DFT (r2SCAN) predicts that RuIr$_4$Si$_5$ [No. 65] (at the lattice parameters of RuCo$_4$Si$_5$) has a near-Fermi-level density of states (DOS, window half-width ≈ 0.2 eV) of 0.533 states/eV per atom.
DFT (r2SCAN) predicts that LiCdBN$_2$ [No. 119] has a theoretical smallest valence-to-conduction band gap at the same k-point of 2.857 eV.
DFT (LDA) gives WNb$_2$S$_6$ [No. 187] a near-Fermi-level density of states (DOS, window half-width ≈ 0.2 eV) of 0.588 states/eV per atom.
AM05 predicts that C$_{16}$H$_2$Br$_2$F$_{10}$N$_4$ [No. 2] (pressurized to 6 GPa) has a harmonic mean of the directional hole effective masses of 1.917 mₑ.
SevenNet-l3i5 (machine-learned potential) predicts that V$_6$WFe [No. 38] (+0.5% (001) biaxial strain) has a volume per atom of 13.4 Å³ per atom.
SG4 predicts that ordered Au$_3$In$_{0.5}$Al$_{0.5}$ [No. 123] has a theoretical VBM–CBM gap of 0.00 eV.
r2SCAN+D3(BJ) gives C$_{12}$H$_{12}$S$_4$ [No. 14] (pressurized to 2 GPa) (remark: doubtful) a CBM effective mass of 9.22 mₑ.
PET-MAD-S 1.6 (machine-learned potential) gives Mo3Si5Ge [C2] a volume per atom of 13.5 Å³ per atom.
DFT (r2SCAN) gives WTeO$_6$ [No. 191] a theoretical smallest valence-to-conduction band gap at the same k-point of 0.777 eV.
PBEsol+SOC gives W$_3$Pd$_2$ [No. 139] a formation energy of 0.10 eV atom⁻¹.
DFT (PBEsol) gives FeGa$_4$Al [No. 140] (uniaxial [110] strain of +3%) a mean strain normal to the load axis of -0.747 %.
DFT (r2SCAN) gives Cu$_2$SnTe$_3$ [No. 36] (-2% (001) biaxial strain) a cell length a of 12.69 angstrom, a lattice constant b of 7.307 angstrom, a lattice parameter c of 7.233 angstrom, a density ρ of 6.228 g cm⁻³, a nearest-neighbor distance averaged over all atoms of 2.582 angstrom and a smallest first-neighbour distance of tellurium of 2.546 angstrom. In experiments on unstrained Cu2SnTe3 (tetragonal), the density is 6.21 g/cm³.
M06-SX predicts that Mg$_2$Cd$_4$Se$_4$TeS [No. 8] has a theoretical VBM–CBM gap of 2.10 eV.
DFT (PBEsol) predicts that ZnAl$_2$SnN$_4$ [No. 121] has a density ρ of 5.155 g cm⁻³, a nearest-neighbor distance averaged over all atoms of 1.942 angstrom, a cell length a of 4.547 angstrom, a lattice parameter c of 9.163 angstrom and a mean distance d$_{avg}$ of the 4 nearest atoms from the Sn site of 2.058 angstrom.
DFT (r2SCAN) gives CeYAg$_4$In$_2$ [No. 123] a theoretical VBM–CBM gap of 0.00 eV.
DFT (LDA) predicts that C28H18P6 [P-1] (remark: doubtful) has a CBM effective mass of 0.62 mₑ.